Simulation summary

BiSc2Sn3 in No. 141, Ge-for-Sn substitution (next to 2 Bi, 6 Sc and 4 Sn), site fraction 1/12
functional: r2SCAN
ΔE_sub: 0.10 eV

Cr2HfN5Nb2 in No. 160, Fe-for-Cr substitution (site 1 of 2), site fraction 1/8
functional: r2SCAN
remark: doubtful: the cells may differ in a second way, such as a distortion that only some of them made, so their differences needn't come from the stated change
ΔE_sub: 0.77 eV

Al3As2B3P4 in No. 8, Ga-for-B substitution (next to 1 As and 3 P), site fraction 1/6
functional: r2SCAN
ΔE_sub: -1.32 eV

Mo3S5Se in No. 156, Bi-for-Mo substitution (site 2 of 3), site fraction 1/12
functional: MACE-MPA-0 (machine-learned potential)
remark: doubtful: it includes the strain energy of another functional's geometry
ΔE_sub: 6.13 eV

stannite CdCu2Se4Sn, Ta-for-Sn substitution, site fraction 1/4
functional: LDA
remark: doubtful: it includes the strain energy of another functional's geometry
ΔE_sub: 0.42 eV

IrTa in No. 51, Pt-for-Ta substitution (site 2 of 2), site fraction 1/12
functional: SG4
remark: doubtful: it includes the strain energy of another functional's geometry
ΔE_sub: -0.11 eV

B1 HfN, Lu-for-Hf substitution, site fraction 1/27
functional: r2SCAN
remark: doubtful: two programs disagree under PBEsol
ΔE_sub: -0.50 eV

N4Ta2Y in No. 63, O-for-N substitution (next to 3 Ta and 2 Y), site fraction 1/24
functional: PBEsol
ΔE_sub: -2.30 eV

D019 Ir3W in No. 194, Cu-for-W substitution, site fraction 1/6
functional: PET-OMat-S (machine-learned potential)
ΔE_sub: 1.50 eV

MgAl2O4 in Cmcm, Te substituting for Al, 1 in 12
functional: AM05
remark: doubtful: it includes the strain energy of another functional's geometry
ΔE_sub: 9.33 eV

La4Ni3O8 in No. 69, Al-for-Ni substitution (site 1 of 2), site fraction 1/6
functional: HSE06
remark: doubtful: the cells may be in different spin or electronic states, so their differences needn't come from the stated change
ΔE_sub: -5.81 eV

MnNb3Se6 in No. 182, Sb-for-Nb substitution (site 2 of 2), site fraction 1/12
functional: HSE06
remark: doubtful: it includes the strain energy of another functional's geometry
ΔE_sub: 4.77 eV

Zn3Zr in No. 221, Sc-for-Zr substitution, site fraction 1/8
functional: PBEsol
ΔE_sub: 0.06 eV

CN2O2Y2 in No. 194, Si-for-C substitution, site fraction 1/6
functional: HSE06
ΔE_sub: 2.07 eV

AgAl5 in No. 123, Ga-for-Al substitution (site 1 of 3), site fraction 1/20
functional: LDA
remark: doubtful: it includes the strain energy of another functional's geometry
ΔE_sub: 0.11 eV

Ta3Al2C in P4132, N substituting for C, 1 in 4
functional: r2SCAN
remark: doubtful
ΔE_sub: -1.22 eV

alpha-GeSe in Pnma, Br substituting for Se, 1 in 16
functional: r2SCAN
remark: doubtful: it includes the strain energy of another functional's geometry
ΔE_sub: 0.71 eV

Ag6GeO8S in No. 141, Cd-for-Ag substitution (4-fold site), site fraction 1/12
functional: SevenNet-0+D3(BJ) (machine-learned potential)
ΔE_sub: -1.43 eV

AgIn5 in No. 123, Cd-for-In substitution (site 3 of 3), site fraction 1/20
functional: HSE06
ΔE_sub: 0.00 eV

AuBaSn3 in No. 107, In-for-Au substitution, site fraction 1/5
functional: rev-vdW-DF2
remark: doubtful: it includes the strain energy of another functional's geometry
ΔE_sub: 0.91 eV

CaO8P2Sr2 in No. 166, Sn-for-P substitution, site fraction 1/8
functional: PBEsol
ΔE_sub: 8.07 eV

Ruddlesden–Popper O7Sr3Ti2, Ag-for-Ti substitution, site fraction 1/8
functional: r2SCAN+D3(BJ)
remark: doubtful: it includes the strain energy of another functional's geometry
ΔE_sub: 11.69 eV

A15 Ta3Au in Pm-3n, As substituting for Au, 1 in 8
functional: TPSS
remark: doubtful: it includes the strain energy of another functional's geometry
ΔE_sub: -0.63 eV

Sn2Ge3Si7 in Cm, Al substituting for Ge (next to 2 Ge and 2 Si), 1 in 9
functional: PBEsol
ΔE_sub: 0.40 eV

Be2Zn2STe3 in P-4m2, In substituting for Be, 1 in 8
functional: r2SCAN
ΔE_sub: 1.10 eV

Al5S8Zn in No. 216, P-for-S substitution (next to 3 Al and 1 Zn), site fraction 1/32
functional: HSE06
remark: doubtful
ΔE_sub: 0.30 eV

GeSSe3Zr in No. 36, Y-for-Zr substitution, site fraction 1/6
functional: HSE06+D3(BJ)
remark: doubtful: it includes the strain energy of another functional's geometry
ΔE_sub: 0.24 eV

CaO6Sn2Sr in No. 31, Na-for-Ca substitution, site fraction 1/4
functional: PBEsol
ΔE_sub: 5.04 eV

Ir5Sn7 in No. 107, Ga-for-Sn substitution (site 2 of 3), site fraction 1/21
functional: PBEsol
ΔE_sub: 0.14 eV

Co3SiTi2 in No. 194, Hf-for-Ti substitution, site fraction 1/12
functional: PBEsol
ΔE_sub: -0.04 eV

Ta2Nb2MoP5 in P-6m2, Bi substituting for Ta, 1 in 6
functional: r2SCAN-L
remark: doubtful: it includes the strain energy of another functional's geometry
ΔE_sub: 5.38 eV

Ag2FeSe4Sn in No. 31, Pb-for-Sn substitution, site fraction 1/4
functional: HSE06
ΔE_sub: 0.83 eV